Simulation summary

Within r2SCAN, SrCu₂N₂ (P2/m, monoclinic) is found to have a bulk modulus B of 84 GPa.
Within PET-OMat-S (machine-learned potential), Ta₃Nb₃PN₅ (C2, monoclinic) is found to have a bulk modulus B of 285 GPa.
zinc-blende InAs (F4̄3m, cubic) was studied in PBEsol, where its bulk modulus B equals 56 GPa. When InAs (F-43m) is measured, the bulk modulus is 58.1 GPa (zincblende).
ZrSnS₂Se₂ (Pm, monoclinic) was studied in PBE+D3(BJ), where its bulk modulus B equals 33 GPa.
AgAuIn2O4 (P-6m2) was studied in PBEsol, where its bulk modulus B equals 129 GPa.
Y₂TaNbO₈ (C2, monoclinic) was studied in SevenNet-l3i5 (machine-learned potential), where its bulk modulus B equals 138 GPa.
Within MACE-MPA-0 (machine-learned potential), Rb4IrCuC4 (P-3m1) is found to have a bulk modulus B of 36 GPa.
Within PET-OMat-S (machine-learned potential), ordered AlAs₀.₅Sb₀.₅ (Pmm2, orthorhombic) is found to have a bulk modulus B of 56 GPa.